Computed values

[r2SCAN meta-GGA] LaYIr (C2/m): mean Bader charge (La) = 1.11 e, mean Bader charge (Y) = 1.45 e, mean Bader charge (Ir) = -2.56 e
[r²SCAN+rVV10] orthorhombic copper germanate: largest spin moment within a sphere = 0.69 μB, best other order less best altermagnet = -22 meV per magnetic atom
[HSE06 hybrid DFT] yttrium iron borate (P3_121): sizes of the largest moments within atomic spheres (Fe) = 4.08 μB
[r²SCAN+U+rVV10] FeTeCl7 (P1): electron mass (at 9° from b) = 22 m_e, electron mass (at 20° from [10−1]) = 40 m_e
[r²SCAN shifted to the HSE06 gap] Ba3ZrTi2O9 (P-3m1): onset of direct absorption at 1 per μm = 3.78 eV, calculated onset above band gap = 0.18 eV, onset of direct absorption at 10 per μm = 4.18 eV, direct absorption at 589 nm = 0.00 per μm, efficiency of an ideal solar cell 0.5 μm thick by direct absorption = 0.3 %
[r2SCAN meta-GGA] Au3SnSb2 (I4/mmm): interband ε2 (3 eV) = 7.1, interband ε2 (5 eV) = 3.4
[r2SCAN meta-GGA] MgCu5Zn2 (P4/mmm): absorption of a small sphere in water (400 to 700 nm) = 29 μm²/μm³, absorption of a small sphere in water (700 to 1350 nm) = 0.63 μm²/μm³
[r2SCAN meta-GGA] AgIrF5 (C2/c): shear modulus = 13.4 GPa, Young's modulus = 35.1 GPa, Poisson ratio = 0.31, density = 5.97 g/cm³, hydrostatic bulk modulus = 27.6 GPa, universal anisotropy index = 1.7
[r2SCAN meta-GGA] NiPdSi (P-62m): wavelength (dip in reflectance) = 550 nm, reflectance (dip in reflectance) = 47 %
[r2SCAN meta-GGA] Y3Al2Sn4 (C2/m): resistivity times mean free path along worst axis = 33.4 ×10⁻¹⁶ Ω m²
[r²SCAN+rVV10] Cs2PoBr2Cl4 (I4/mmm): hole mass (in the ab plane) = 2.7 m_e, hole mass (along c) = 0.86 m_e
[r2SCAN meta-GGA] KLiSi2O5 (P21): gap slope with pressure = 107 meV/GPa, calculated gap slope with log volume = -4.74 eV, calculated least direct gap slope with log volume = -4.95 eV, hydrostatic bulk modulus = 44.1 GPa
[r²SCAN+rVV10] EuAl2Se2S2 (Cccm): site moments (Eu) = 6.91 μB
[r²SCAN+U+rVV10] CsWOBr4 (C2): field gradient Vzz (Cs) = -7.84 ×10²¹ V/m², field gradient's asymmetry (Cs) = 0.73, quadrupole coupling size (Cs) = 0.650 MHz, highest NQR line (Cs) = 0.131 MHz, field gradient Vzz (W) = 7.24 ×10²¹ V/m², field gradient's asymmetry (W) = 0.32
[r²SCAN+rVV10] MgCdSn2P4 (I-4): mean Bader basin volume (Mg) = 6.8 Å³, mean Bader basin volume (Cd) = 21.9 Å³, mean Bader basin volume (Sn) = 22.2 Å³, mean Bader basin volume (P) = 31.7 Å³
[r²SCAN+rVV10] FrTlS (Pnma): formation energy = -0.88 eV per atom